{"compound": "isolated neutral He–Ir atom pair", "system": "lowest electronic state found, relative to the separated-atom limit", "method": "scalar-relativistic CCSD(T)", "remark": "not checked against measurements", "energy relative to the separated atoms at R = 0.35 Å [eV]": 693.5, "energy relative to the separated atoms at R = 0.4 Å [eV]": 488.6, "energy relative to the separated atoms at R = 0.45 Å [eV]": 350.3, "energy relative to the separated atoms at R = 0.5 Å [eV]": 254.8}
{"compound": "Ru in place of one Ti atom in the top plane of the Si/Ti-terminated C54-TiSi2(131) surface", "system": "axes a < b < c", "method": "rev-vdW-DF2", "Ru height above the topmost atoms of the clean surface [angstrom]": -0.42, "Ru displacement from the ideal lattice site [angstrom]": 0.38, "nearest Ru–Si separation [angstrom]": 2.44, "nearest Ru–Ti separation [angstrom]": 2.82, "Bader charge of the ruthenium atom [e]": -0.83, "largest atomic displacement in the host lattice [angstrom]": 0.22}
{"compound": "dissociation of adsorbed EtCp into cyclo[C(CHCH3)CHCHCHCH]* and H* on the Rh(211) surface", "method": "optB88-vdW//rev-vdW-DF2", "remark": "not checked against measurements", "energy of reaction with all species adsorbed separately [eV]": -0.31}
{"compound": "a-InGaZnO (In:Ga:Zn = 1:3:2)", "system": "O atom (bonded to 2 In, 1 Ga and 1 Zn; to 1 In, 1 Ga and 1 Zn without the defect; 2.40 Å from the defect) at an O vacancy (charge 0; the missing O was bonded to 1 In and 3 Ga; nearest metals Ga at 1.4 Å, Ga at 1.5 Å, Ga at 2.4 Å, In at 2.4 Å and Ga at 3.2 Å)", "method": "LAK on r²SCAN geometries", "remark": "such values missed their lab check; a learned potential made the glass", "¹⁷O NMR quadrupolar coupling parameter C_Q [MHz]": 0.93}
{"compound": "the aqueous cleavage of the Si-O bond of SiF2-O in the ring SiF2O(SiH2O) (a cluster model of strained SiO2) by HF", "system": "3 further explicit waters, etchant at 1 mol/L, associative path", "method": "r²SCAN-D4/SMD//B3LYP-D4", "remark": "this method missed its lab check", "G_rel of the product complex (25 °C, reference: infinitely separated reactants) [kJ mol⁻¹]": -110.6}
{"compound": "otherwise H-covered Si(110)", "system": "band of the Si-Cl stretch of Cl bonded to Si (one mode per cell) at the reacting site before the step SiH2Cl* → SiH* + HCl(g) (at two bonded surface atoms (Si-SiH2Cl and Si-H)), 1.3 nm² cell", "method": "r²SCAN+rVV10", "harmonic vibrational wavenumber ν̃ [cm-1]": 531, "harmonic vibrational frequency upon H-to-D isotopic substitution [cm-1]": 521}
{"compound": "hydroxylated m-HfO2(-111) slab with 2.3 singly coordinated and 2.3 bridge-bonded OH groups per nm² of surface", "system": "C atom (in C4H13HfN2O; bonded to 3 H and N; one of 4 alike) of the adsorbed product of the step O-Hf(NMe2)3* + H2O → O-Hf(NMe2)2(OH)* + HNMe2 (earlier: Hf(NMe2)4 binds at O-H and loses NMe2 as HNMe2), surface concentration Γ = 0.76 nm⁻²", "method": "PBEsol ΔSCF on r²SCAN+rVV10 geometries", "remark": "not checked against measurements; the product may have lower forms", "ΔE_B(C 1s) vs. C bonded to 3 H and 1 N in Hf(NMe2)4(g) [eV]": -0.74}
{"compound": "amorphous SiO2 with 4.1 OH per nm²", "system": "reaction O-[C8H11O2Si]* + HfCp(NMe2)3 → O-Hf(C5H5)(NMe2)2* + [C8H11O2Si]NMe2 (HfCp(NMe2)3 = (cyclopentadienyl)tris(dimethylamido)hafnium) at a full inhibitor layer of trimethoxy(phenyl)silane (bound by SiPh(OMe)3 + H* → SiC8H11O2* + CH4O; 2.1 per nm²), less one molecule per cell,, 1.45 nm² cell", "method": "rev-vdW-DF2//r²SCAN+rVV10", "remark": "not checked against measurements; one patch of a glass that a learned potential made; the reference layer relaxed to a lower form; the slab has a lower form", "energy of the adsorbed products relative to the separated reactants [eV]": 0.12, "reaction energy including product desorption, relative to the separated reactants [eV]": 0.03}
{"compound": "V_O defect in amorphous Ga2O3", "system": "structure 2, 180 atoms per cell", "method": "HSE06 (relaxed in HSE06)", "remark": "a learned potential made the glass; not checked against measurements", "minimax barrier for long-range diffusion starting at the lowest-energy site, charge state +2 [eV]": 1.84}
{"compound": "indium(III) arsenide", "space_group": "F-43m", "system": "titanium on an indium site at a coherent twin boundary (CTB) on (111), ortho-twin, in the +1 charge state", "method": "r²SCAN", "remark": "not checked against measurements", "dopant segregation energy at the site closest to the fault plane, taken from the side of the polar fault with the lower dopant energy, negative values meaning segregation is favored [eV]": -0.043}
{"compound": "polar orthorhombic (Pca21) HfO2 with Nb on 3.12% of the cation sites and N on 1.56% of the anion sites", "system": "stress-free, one quasi-random Hf31NbO63N cell", "method": "r²SCAN+rVV10", "volume per cation [Å^3]": 33.06, "⟨δ_polar⟩ of the anions from fluorite sites [angstrom]": 0.285}
{"compound": "ethylcyclopentadienyl adlayer on the mixed Ni/Si-terminated NiSi(111) surface", "system": "periodic surface cell of 1.16 square nanometres", "method": "r²SCAN+rVV10//rev-vdW-DF2", "remark": "not checked against measurements; a forced packing, past saturation", "mean reaction energy per adsorbate for forming the adlayer from CH4(g) and H2(g), at 5.2 nm⁻² [eV]": 7.68}
{"compound": "amorphous WO3 with 4.1 OH per nm² (a model of tungsten's native oxide)", "system": "MoCl5 adsorbed, 1.46 nm² cell", "method": "optB88-vdW//r²SCAN+rVV10", "remark": "not checked against measurements; one patch of a glass that a learned potential made", "molecular ΔE_ads (negative for binding) [eV]": -1.45}
{"compound": "isolated neutral Fe–Y atom pair", "system": "lowest electronic state found, relative to the separated-atom limit", "method": "scalar-relativistic Hartree-Fock", "remark": "not checked against measurements", "energy relative to the separated atoms at R = 0.25 Å [eV]": 10366.3, "energy relative to the separated atoms at R = 0.3 Å [eV]": 6851.9, "energy relative to the separated atoms at R = 0.35 Å [eV]": 4542.9, "energy relative to the separated atoms at R = 0.4 Å [eV]": 3147.5, "energy relative to the separated atoms at R = 0.45 Å [eV]": 2265.4, "energy relative to the separated atoms at R = 0.5 Å [eV]": 1657.6}
{"compound": "the second transition state in the aqueous cleavage of the Si-O bond of Si(OH)3-OSiH3 (a cluster model of SiO2) by water", "system": "4 further explicit waters, in pure water, associative path; at this point: H transfer", "method": "ωB97M-V/SMD//B3LYP-D4", "WBI(Si–O_leaving)": 0.42, "charge of the central Si in Knizia's intrinsic atomic orbital scheme [e]": 1.87, "IAO partial charge of the leaving oxygen atom [e]": -0.90}
{"compound": "iPrOH adsorbed on bare NiAl(110)", "system": "molecular adsorbate, areal density 1.08 nm⁻²", "method": "r²SCAN+rVV10", "Bader charge on the adsorbate (net, positive for electron loss) [e]": -0.11, "work function change upon adsorption [eV]": -1.23}